Computed values

Task: estimate the DFT-r2SCAN result for CoSi2 (space group Fm-3m) (fluorite-type structure, in tension along [211], other stresses relaxed) (remark: past the first instability in r2SCAN).
Answer: bond length d of the most stretched Si–Si pair at a tensile strain of 10% 3.066 angstrom, bond length d of the most stretched Si–Si pair at a tensile strain of 11.2% 3.123 angstrom, bond length d of the most stretched Si–Si pair at a tensile strain of 11.9% 3.142 angstrom, bond length d of the most stretched Si–Si pair at a tensile strain of 12.5% 3.159 angstrom, bond length d of the most stretched Si–Si pair at a tensile strain of 13.8% 3.205 angstrom and bond length d of the most stretched Si–Si pair at a tensile strain of 15% 3.237 angstrom